| crystal | symmetry | system | functional | remark | result |
|---|---|---|---|---|---|
| TaPtS3Se | P3m1 | - | PW91 | - | density of states within about 0.4 eV of the Fermi level 0.295 states/eV per atom |
| hexagonal S4VZr | P-6m2, No. 187 | P_S defect (next to 3 Zr), (0001)-oriented, in-plane biaxial strain of +1%, 1 of 16 sites doped | PBE+D3(BJ) | - | density of states within about 0.4 eV of the Fermi level 0.478 states/eV per atom; spin polarisation near the Fermi level -16.22 %; net spin moment of the cell 3.64 μB; largest spin moment on one atom 0.769 μB |
| monoclinic C3Hf4N3Ti2 | C2/m, No. 12 | - | r2SCAN | - | density of states within about 0.4 eV of the Fermi level 0.250 states/eV per atom |
| monoclinic S2Se2SnZr | P2/m, No. 10 | with +3% equibiaxial strain parallel to (100) in the ordered crystal's frame | rSCAN | - | density of states within about 0.4 eV of the Fermi level 0.176 states/eV per atom |
| monoclinic HfSi4Ti3 | Pm, No. 6 | - | revTPSS | - | density of states within about 0.4 eV of the Fermi level 0.367 states/eV per atom |
| hexagonal CuSbSr | P63/mmc, No. 194 | - | RPBE | doubtful | density of states within about 0.4 eV of the Fermi level 0.110 states/eV per atom |
| trigonal CHf2N2Zr | P3m1, No. 156 | Ti_Hf defect (next to 3 C and 3 N), sublattice concentration 1/8 | r2SCAN | - | density of states within about 0.4 eV of the Fermi level 0.281 states/eV per atom |
| Rb2Zn3GeAs4 | C222 | S substituting for As, 12.5% S | PBEsol | - | density of states within about 0.4 eV of the Fermi level 0.165 states/eV per atom |
| trigonal C3NbTaV | P3m1, No. 156 | Hf_V defect, sublattice concentration 1/4 | WC | - | density of states within about 0.4 eV of the Fermi level 0.392 states/eV per atom |
| Si4Ge3C | P-43m | In substituting for Si, 1 in 16 | PBE | - | density of states within about 0.4 eV of the Fermi level 0.177 states/eV per atom |
| HfTaNb2C4 | P4/mmm | Sn substituting for Ta, 1 in 4 | SCAN | - | density of states within about 0.4 eV of the Fermi level 0.297 states/eV per atom |
| trigonal Co3Si5Zn | P3m1, No. 156 | Co_Zn (q = 0) defect, 36-atom supercell | PBE | - | density of states within about 0.4 eV of the Fermi level 0.509 states/eV per atom; spin polarisation near the Fermi level -3.69 %; largest spin moment on one atom 0.782 μB |
| Hf2ZrTiN4 | P2/m | neutral Hf-on-Zr antisite, 32-atom cell | r2SCAN | - | density of states within about 0.4 eV of the Fermi level 0.368 states/eV per atom |
| Ru8Ge2BP | I4mm | - | optB86b-vdW | - | density of states within about 0.4 eV of the Fermi level 0.894 states/eV per atom |
| tetragonal H5Ti4 | P-42m, No. 111 | V_Ti (q = 0) defect, 36-atom supercell | LDA | - | density of states within about 0.4 eV of the Fermi level 0.554 states/eV per atom |
| rhombohedral GeSiSn2 | R3m, No. 160 | Ga_Sn defect (next to 1 Si and 3 Sn), sublattice concentration 1/14 | PW91 | - | density of states within about 0.4 eV of the Fermi level 0.202 states/eV per atom |
| tetragonal Al4CoNi3 | P4/mmm, No. 123 | Pt_Ni defect (next to 8 Al and 6 Ni), +1.5% equibiaxial strain parallel to (001), Pt doping level 16.7% | PBEsol | - | density of states within about 0.4 eV of the Fermi level 0.547 states/eV per atom; spin polarisation near the Fermi level -2.17 %; net spin moment of the cell 0.262 μB; largest spin moment on one atom 0.101 μB |
| monoclinic HfSb4SrZn4 | P2/m, No. 10 | In_Zn defect (7-fold site), 12.5% In substitution | PBE | - | density of states within about 0.4 eV of the Fermi level 0.374 states/eV per atom |
| δ-MoN | P63mc, No. 186 | N_i (q = 0) defect, 32-atom supercell | PBE | - | density of states within about 0.4 eV of the Fermi level 0.420 states/eV per atom |
| monoclinic Ge2PdPt | P21, No. 4 | Pt_Pd (q = 0) defect, 32-atom supercell | optB88-vdW | - | density of states within about 0.4 eV of the Fermi level 0.315 states/eV per atom |
| trigonal S2Se2TiZr | P-3m1, No. 164 | - | PBE+D3(BJ) | doubtful | density of states within about 0.4 eV of the Fermi level 0.273 states/eV per atom |
| tetragonal Ru2Th | I41/amd, No. 141 | Fe_Ru defect, (001)-oriented, in-plane biaxial strain of +1%, 1 of 16 sites doped | PBEsol | - | density of states within about 0.4 eV of the Fermi level 1.121 states/eV per atom; spin polarisation near the Fermi level -2.78 %; net spin moment of the cell 2.516 μB; largest spin moment on one atom 2.171 μB |
| Zr2Ti2CN3 | R3m | neutral N vacancy (next to 3 Ti and 3 Zr), 32-atom cell | PBEsol | - | density of states within about 0.4 eV of the Fermi level 0.336 states/eV per atom |
| CoPtSi2 | Pmc21 | In substituting for Si (next to 4 Co, 2 Pt and 2 Si), 12.5% In | PBEsol | - | density of states within about 0.4 eV of the Fermi level 0.341 states/eV per atom |
| trigonal LaPd5YZn5 | P3m1, No. 156 | - | r2SCAN+SOC | - | density of states within about 0.4 eV of the Fermi level 0.394 states/eV per atom |
| HfZr3CN3 | R3m | neutral Hf-on-Zr antisite (site 3 of 3), 32-atom cell | PBEsol | - | density of states within about 0.4 eV of the Fermi level 0.264 states/eV per atom |
| BaPtP | P213 | neutral O interstitial, 24-atom cell | r2SCAN | - | density of states within about 0.4 eV of the Fermi level 0.348 states/eV per atom |
| HfMoN2 | P-6m2 | Zr substituting for Hf, 25% Zr | LDA | - | density of states within about 0.4 eV of the Fermi level 0.299 states/eV per atom |
| tetragonal CdCu8Mg3 | P-4m2, No. 115 | V_Cu (q = 0) defect (site 1 of 2), 24-atom supercell | LDA | - | density of states within about 0.4 eV of the Fermi level 0.357 states/eV per atom |
| orthorhombic Al2Mg5Zn | Amm2, No. 38 | - | r2SCAN | - | density of states within about 0.4 eV of the Fermi level 0.382 states/eV per atom |
| Mn3SnN | R-3m | P substituting for N, 1 in 6 | PBE | - | density of states within about 0.4 eV of the Fermi level 0.677 states/eV per atom; net spin moment of the cell 0.000 μB; largest spin moment on one atom 2.354 μB |
| tetragonal HfSi2Ta | P4/mmm, No. 123 | V_Hf (q = 0) defect, 32-atom supercell | PBEsol | - | density of states within about 0.4 eV of the Fermi level 0.520 states/eV per atom |